Calculated properties

## hexagonal N1 V1 (space group P-6m2, hexagonal), La impurity, chemical potentials bounded by the elemental phases or spontaneous vacancy formation, competing compounds not considered
PBEsol on r2SCAN geometries results
remark: the same calculation in r2SCAN missed its lab check; this route is in doubt
activation energy for V-vacancy-mediated diffusion at equilibrium under V-rich conditions, referenced to the most stable site: 6.18 eV
equilibrium E_a for V-vacancy-assisted diffusion from the ground-state site, N-rich: 3.42 eV

## trigonal N1 V2 (space group P-31m, trigonal), Ir impurity, chemical potentials bounded by the elemental phases or spontaneous vacancy formation, competing compounds not considered
r2SCAN meta-GGA results
remark: this method missed its lab check
activation energy for V-vacancy-mediated diffusion at equilibrium under V-rich conditions, referenced to the most stable site: 4.86 eV
equilibrium E_a for V-vacancy-assisted diffusion from the ground-state site, N-rich: 3.22 eV